DFT results

At the LAK level, TiPd2 (space group I4/mmm) (+3% uniaxial strain along [100]) (remark: doubtful) shows an energy relative to the unstrained structure of -3.300 meV atom⁻¹. At the r2SCAN+rVV10 level, CaCl2N2 (space group C2/m, #12) (+2.4% biaxial strain in the (001) plane) shows an energy relative to the unstrained structure of 3.181 meV atom⁻¹ and a mean biaxial stress (tension positive) of 0.798 GPa. At the MACE-MPA-0 (machine-learned potential) level, Pb5S2Se2Te (space group R3m) (+1% uniaxial strain along [0001]) shows an energy relative to the unstrained structure of 0.359 meV atom⁻¹ and a σ (uniaxial, tension positive) of 0.387 GPa. At the r2SCAN+D3(BJ)-ATM level, BaBi2O4 (space group C2/m, #12) (+2.4% biaxial strain in the (100) plane) shows an energy relative to the unstrained structure of 4.713 meV atom⁻¹ and a mean biaxial stress (tension positive) of 1.584 GPa. At the vdW-DF2 level, Tl2ZrF6 (space group P-3m1) (+3% biaxial strain in the (0001) plane, other dimensions held) shows an energy relative to the unstrained structure of 7.818 meV atom⁻¹ and a mean biaxial stress (tension positive) of 2.189 GPa. At the SCAN+rVV10 level, CuAu-I ordered InGaAs2 (space group P-4m2) (+3% uniaxial strain along [001], other dimensions held) shows an energy relative to the unstrained structure of 6.695 meV atom⁻¹ and a σ (uniaxial, tension positive) of 2.755 GPa. According to PBEsol, Hg5Se4Te (space group R3m, #160) (-2.4% uniaxial strain along [0001]) has an energy relative to the unstrained structure of 3.075 meV atom⁻¹ and a σ (uniaxial, tension positive) of -1.373 GPa. According to r2SCAN+D3(BJ)-ATM, palladium(IV) fluoride (space group Fdd2, #43) (+2.4% biaxial strain in the (001) plane) has an energy relative to the unstrained structure of 4.539 meV atom⁻¹ and a mean biaxial stress (tension positive) of 2.478 GPa. According to PET-OMat-S (machine-learned potential), CsHg2RbS4Tl2 (space group P2, #3) (+0.5% biaxial strain in the (001) plane) has an energy relative to the unstrained structure of 0.073 meV atom⁻¹ and a mean biaxial stress (tension positive) of 0.059 GPa. At the r2SCAN level, Nowotny–Juza lithium zinc arsenide (-2% uniaxial strain along [110]) shows an energy relative to the unstrained structure of 2.644 meV atom⁻¹ and a σ (uniaxial, tension positive) of -2.429 GPa. According to PBEsol, A-type Y2O3 (space group P-3m1) (+1.5% uniaxial strain along [1-100]) has an energy relative to the unstrained structure of 0.665 meV atom⁻¹ and a σ (uniaxial, tension positive) of 1.099 GPa. At the vdW-DF2 level, Ca2In2S5 (space group P-3m1, #164) (+0.8% biaxial strain in the (0001) plane) shows an energy relative to the unstrained structure of 0.840 meV atom⁻¹ and a mean biaxial stress (tension positive) of 0.661 GPa.